Calculated properties

crystal; space group; case; functional; cell volume per atom [Å³ per atom]
HfPdCuIn; F-43m; -; HSE03; 17.0
TiCoPtGa; I-4m2; at 8 gigapascals; r2SCAN; 13.1
3R-Lu₂CCl₂; -; -; LDA; 19.0
CsK₃AuCl₃; Pm-3m; under biaxial strain of -3% in the (111) plane; PET-OMat-S (machine-learned potential); 36.9
Ta₃C₂S; P6₃/mmc; -; MS1; 12.4
Sr₂OTe; P4/nmm; -; SevenNet-0 (machine-learned potential); 27.7
FeGe₂; I4/mcm; -1.6% [001] uniaxial strain; LDA; 13.3
Ta2Se3; P21/m; -3% biaxial strain in the (010) plane; HSE06; 19.2